Simulation summary

## Gd2H4Se (space group R-3m)
r2SCAN results
separation of the two highest valence bands in the VBM spin channel: 1.23 eV

## trigonal Rb3Cd2MnF9 (space group P-3m1)
r2SCAN+U results
separation of the two highest valence bands in the VBM spin channel: 0.09 eV

## monoclinic Na3Sc2TiS6 (space group C2/m)
r2SCAN results
separation of the two highest valence bands in the VBM spin channel: 1.21 eV

## tetragonal La2MnZnAs2O2 (space group P-4m2)
r2SCAN results
separation of the two highest valence bands in the VBM spin channel: 0.00 eV

## monoclinic K4Ti4OBr12 (space group C2/m)
r2SCAN+U+rVV10 results
separation of the two highest valence bands in the VBM spin channel: 0.22 eV

## K2SrPuO4 (space group P2/m)
r2SCAN results
separation of the two highest valence bands in the VBM spin channel: 0.13 eV

## KCuRhF6 (space group Imma)
r2SCAN results
separation of the two highest valence bands in the VBM spin channel: 0.23 eV

## monoclinic LiCoUS3 (space group P21/m)
r2SCAN results
separation of the two highest valence bands in the VBM spin channel: 0.12 eV

## Na3Mg2NpS6 (space group C2/m)
r2SCAN results
separation of the two highest valence bands in the VBM spin channel: 0.16 eV

## monoclinic Mg5MnS6 (space group C2/m)
r2SCAN results
separation of the two highest valence bands in the VBM spin channel: 0.04 eV

## La3MnInS7 (space group P63)
r2SCAN results
separation of the two highest valence bands in the VBM spin channel: 0.00 eV

## KCrP2S7 (space group C2)
r2SCAN results
separation of the two highest valence bands in the VBM spin channel: 0.05 eV